r2SCAN run on ordered Mg₀.₂₅Zn₀.₇₅O [R3̄m, no. 166], 4 GPa finished: cell parameter a = 2.991 Å, c lattice constant = 29.28 Å, mass density = 6.249 g/cm^3, ⟨d_NN⟩ = 2.107 Å, min. Zn–1NN distance = 2.121 Å, longest center-to-vertex distance in the Zn coordination polyhedron = 2.130 Å
HSE06 run on Gd₃ScO [Pm3̄m, no. 221] (remark: not the ground state) finished: calculated electronic band gap = 0.0 eV
LAK run on MgCdS2 [R3m] finished: volume per atom = 25 Å3/atom
HISS run on V₂CrW₃Pt₆ [C2/m, no. 12] (remark: not the ground state) finished: calculated electronic band gap = 0.0 eV
EAM (force field) run on Pd3Pt3Ag2 [C2/m] finished: transverse elastic wave velocity in the polycrystal = 1.948 km s⁻¹, Debye temperature Θ_D from the average sound velocity = 265.6 K
PBEsol run on Ti2Ru3In [P4/mmm] (remark: without LO-TO splitting) finished: ω_max(Γ) = 339 cm⁻¹
rev-vdW-DF2+SOC run on PtCoNi₂Si₂ [P4mm, no. 99] finished: D(E) averaged from about 0.2 eV below to about 0.2 eV above E_F = 0.581 states/eV per atom
GLLB-SC run on CaMgSe₂ [R3̄m, no. 166] finished: average electron effective mass = 0.42 mₑ
PBEsol run on BaCoNiAs2 [I-4m2] finished: bulk elastic modulus = 76 GPa
LAK run on Ru₂AlGe [P4/mmm, no. 123] (remark: doubtful: the cell and its end members may not have kept one structure) finished: ΔH_mix relative to RuAl (Pm3̄m) and RuGe (Pm3̄m) = -55.06 meV per atom
r2SCAN run on ZnPb5Se6 [C2/m], on the lattice of CdPb5Se6 (remark: doubtful) finished: mean high-frequency relative permittivity = 14.71, directionally averaged long-wavelength refractive index = 3.835
BEEF-vdW run on MoCu₂ [P6/mmm, no. 191] finished: lowest Γ-point phonon frequency excluding acoustic modes (imaginary reported as negative) = 80.32 cm⁻¹
r2SCAN run on AlBAs₂ [R3m, no. 160], -3% uniaxial deformation along [11̄00] finished: volume per atom = 18 Å3/atom
MACE-MPA-0 (machine-learned potential) run on BaAlAs₂O₈ [P3̄m1, no. 164] finished: bulk elastic modulus = 69 GPa
PBEsol run on polar orthorhombic hafnia [Pca2₁, no. 29], -1.5% uniaxial deformation along [001] finished: calculated electronic band gap = 4.4 eV [measured: unstrained HfO2 (phase not stated): band gap 5.68 eV (approximate value)]
WC run on MgCuGa [I4mm, no. 107] finished: D(E) averaged from about 0.2 eV below to about 0.2 eV above E_F = 0.301 states/eV per atom, avg. Fermi velocity v_F = 10.32 10⁵ m/s